Simulation summary

* amorphous 10:1:1 indium-gallium-zinc oxide, non-defective: r2SCAN (remark: such values missed their lab check; a learned potential made the glass) mean size of the quadrupole coupling C_Q of ⁶⁷Zn, highest of 7 quenched samples 27.4 MHz, 1σ variation of the mean ⁶⁷Zn C_Q magnitude across 7 quenched samples 4.1 MHz, gallium-71 mean absolute C_Q (average of 7 quenched samples) 14.7 MHz, mean size of the quadrupole coupling C_Q of ⁷¹Ga, lowest of 7 quenched samples 11.9 MHz, average magnitude of the ⁷¹Ga quadrupole coupling constant C_Q, maximum of 7 quenched samples 17.0 MHz, 1σ spread of the average magnitude of the ⁷¹Ga nuclear quadrupole coupling constant (C_Q) over 7 quenched structures 2.0 MHz
* amorphous 1:4:1 indium-gallium-zinc oxide, 12 Zn atoms, no defects, quench #8: HSE06 on r²SCAN geometries (remark: such values missed their lab check; a learned potential made the glass) average magnitude of the ⁶⁷Zn quadrupole coupling constant C_Q over all Zn atoms 25.1 MHz, mean absolute ⁶⁷Zn quadrupolar coupling constant C_Q over the 8 sites coordinated by 4 O atoms 24.1 MHz, mean absolute ⁶⁷Zn quadrupolar coupling constant C_Q over the 4 sites coordinated by 5 O atoms 27.0 MHz